Calculated properties

Mg5Ni2Ge [I4/mcm] was studied in a learned potential, which relaxed it where DFT didn't, where its volume after relaxation with a machine-learning potential only equals 17.75 Å3/atom, its formation energy after relaxation with a machine-learned potential only equals -0.159 eV per atom and its ΔE_hull from MLFF-only structural relaxation equals 77 meV atom⁻¹.